Simulation summary

[PBEsol] Yb2SO [P4/mmm] (remark: doubtful: it includes the strain energy of another functional's geometry): energy of mixing from YbO and YbS in the Fm-3m structure = 214.1 meV/atom